When TiBiS2 (P-6m2, no. 187) is calculated with PET-OMat-S (machine-learned potential), the enthalpy of formation is -0.94 eV atom⁻¹. We ran rVV10 on Hf2SnS4Se2 (P-3m1, no. 164) (+1.8% [0001]/[1-100] shear strain) and found that its calculated band gap Eg is 0.36 eV.